Calculated properties

At the rMS-RPBEl level, neutral Ga on the Bi site (GaBi) in rhombohedral BiGaSnTe in R3m (supercell of 28 atoms) shows a D(E) averaged from about 0.4 eV below to about 0.4 eV above EF of 0.129 states/eV per atom.

According to HSE, Ge at the Al position (GeAl) in rhombohedral SrAl2As2 in R-3m (1 out of 14) has a computed largest gap near EF of 0.248 eV, a computed E_LUMO − E_HOMO of 0.136 eV, a total spin moment per cell of 0.991 μ_B and a max. atomic spin moment ms of 0.123 μ_B.

At the r²SCAN level, P at the N position (PN) in monoclinic Zr4BN2 in P21/m (1 out of 8) shows a lattice parameter a of 3.362 Å, a lattice parameter b of 11.34 Å, a cell parameter along the c axis of 5.678 Å, a mean dopant-site bond length (CN = 6) of 2.477 Å and a change in average atomic volume of 3.621 %.

According to GGA-PBEsol, Hf at the Nb position (HfNb) in trigonal Ba3FeNb2O9 in P-3m1 (1 out of 6) has an energy of substitution of -1.6 eV.

At the PBEsol+DMFT level, Cu at the Ga position (CuGa) in tetragonal YRhInGa4 in P4/mmm (1 out of 16) shows a long-time d-shell moment in the paramagnet (maximum over sites) of 0.037 μ_B and a largest unscreened (instantaneous) d-shell local moment of 1.166 μ_B.

At the HSE level, the (001) surface plane of monoclinic LiBeN in P21/c (thickness t = 9.4 Å) shows a computed minimum direct energy gap of 2.899 eV.

At the r²SCAN level, a neutral Ag-on-In antisite in Pd2Au3AgIn3 in P-62m (27-atom cell, from the pure elements) shows a formation energy of 0.2 eV.

According to HSE, a neutral Yb-on-Zn antisite (site 1 of 3) in YbZn11 in I41/amd (24-atom cell, Yb-rich) (remark: doubtful: it includes the strain energy of another functional's geometry) has a formation energy of 0.9 eV.

According to r2SCAN+rVV10, Ag at the Cu position (AgCu) (site 1 of 4) in rhombohedral Ni3Cu4 in R3m (25% Ag doping) has a D(E) averaged from about 0.4 eV below to about 0.4 eV above EF of 0.708 states/eV per atom, a spin polarization around the Fermi energy of -54.06 %, a total spin moment per cell of 1.851 μ_B and a max. atomic spin moment ms of 0.800 μ_B.

According to HSE, tetragonal RuRh2Pd in P4/mmm has a D(E) averaged from about 0.2 eV below to about 0.2 eV above EF of 0.830 states/eV per atom and an average electron speed at the Fermi level of 5.941 10⁵ m/s.

According to GGA-PBEsol, Ge at the Ga position (GeGa) in cubic Co7Ga in Fm-3m (1 out of 4) (remark: doubtful) has a total spin moment per cell of 39.1 μ_B.

At the r²SCAN level, a sheet of GaSe2 shows an E_vac − E_VBM of 4.9 eV.

At the r2SCAN+rVV10 level, monoclinic FeIr6Ga5 in C2/m shows a D(E) averaged from about 0.4 eV below to about 0.4 eV above EF of 0.468 states/eV per atom, a spin polarization around the Fermi energy of -19.25 % and a max. atomic spin moment ms of 3.398 μ_B.

According to HSE, Mo substituting for Sb in double perovskite Ba2YSbO6 in Fm-3m (1 in 4) (remark: doubtful: it includes the strain energy of another functional's geometry) has an energy of substitution of -1.1 eV.

According to LDA, the (11-20) surface plane of rhombohedral InAl2BAs4 in R3m (thickness t = 7.9 Å) (remark: doubtful: it includes the strain energy of another functional's geometry) has a surface energy σ of 0.6 J/m².

At the LDA level, Pb substituting for As in a sheet of SnAsTe3 (1 in 7) (remark: doubtful: it includes the strain energy of another functional's geometry) shows an energy of substitution of 0.0 eV.

At the r2SCAN+rVV10 level, the (100) surface of KLiCrO4 in I-4 (11.0 Å film) shows a surface energy σ of 0.2 J/m².

At the r²SCAN level, Pd substituting for Hf in HfSiO4 in I41/amd (1 in 8) shows a lattice parameter a of 6.548 Å, a cell parameter along the c axis of 6.027 Å, a mean dopant-site bond length (CN = 8) of 2.235 Å and a change in average atomic volume of -0.125 %.

According to GGA-PBEsol, a neutral Hf vacancy (VHf) (15-fold site) in monoclinic Hf5MnSb2 in C2/c (supercell of 32 atoms) (remark: doubtful) has a total spin moment per cell of 2.136 μ_B.

According to HSE, neutral O at an interstitial site (O(i)) in hexagonal ordered Ti2Ga0.5Al0.5N in P-6m2 (32-atom host supercell, chemical potentials taken from the elemental phases) (remark: doubtful: it includes the strain energy of another functional's geometry) has a formation energy of -3.1 eV.

According to HISS, Sc7CBr12 in R3 (remark: doubtful: the run may have ended in a false, metastable or unconverged electronic or spin state) has a D(E) averaged from about 0.4 eV below to about 0.4 eV above EF of 0.278 states/eV per atom.

At the r²SCAN level, Zr2InN MAX phase shows a lattice parameter a of 3.287 Å, a cell parameter along the c axis of 14.95 Å, a ρ_calc of 7.393 g/cm^3, a mean nearest-neighbour (NN) spacing of 2.488 Å and an In–neighbour distance averaged over the 12 closest atoms of 3.205 Å. As measured, it has a = 3.27, c = 14.83 Å (MAX phase) and a density of 7.53 g/cm³ (hexagonal, X-ray density).

At the GGA-PBEsol level, a thin film exposing the (001) face of Sr2PdIn2 (with a thickness of about 11 Å, orientation given in the ordered crystal's own axes) shows a computed bandgap of 0.0 eV.

At the vdW-DF3-opt1 level, the (001) surface of Sc2CrC2 in C2/m (22.0 Å film) shows a D(E) averaged from about 0.2 eV below to about 0.2 eV above EF of 0.645 states/eV per atom.